First-principles data

With PBEsol, we obtain for Cu3PAs [P-6m2, hexagonal] (at a pressure of 2 GPa) a density of states N(E) averaged over approximately E_F ± 0.2 eV of 0.739 states/eV per atom.
Calculations on AgCu2Ge [Pm, monoclinic] ([010] axis strained uniaxially by -4.5%) with LDA yield a density of states N(E) averaged over approximately E_F ± 0.2 eV of 0.281 states/eV per atom.